First-principles data

amorphous SiO2 with 4.1 OH groups per square nanometer, reaction O-H* + SiH3(NSi2H6) → O-SiH3* + disilazane (first ligand exchange), 1.45 nm² surface cell; ωB97M-V//r²SCAN+rVV10 with a CCSD(T) cluster correction (remark: not checked against measurements; one patch of a glass that a learned potential made); E_ads before reaction (negative = bound): -0.71 eV; energy change on going from the separated reactants to the separated products: -0.50 eV; E(adsorbed products) − E(separated reactants), before desorption: -1.08 eV; energy of desorption of the gaseous product: 0.57 eV
Si(100)-(2×1), with one NH2 and one H on each dimer, and every NH2 on the same side of the row, reaction N-H* + Si2Cl6 → N-Si(SiCl3)Cl2* + HCl (first ligand exchange; SiCl3 = trichlorosilyl), 1.18 nm² cell; rev-vdW-DF2//r²SCAN+rVV10 (remark: not checked against measurements); adsorption energy E_ads of the reactant (negative = exothermic): -0.72 eV; final-state energy with the by-product desorbed, referenced to the isolated reactants: -0.26 eV; energy of reaction with all products still adsorbed, relative to the isolated reactants: -1.09 eV; volatile by-product desorption energy: 0.83 eV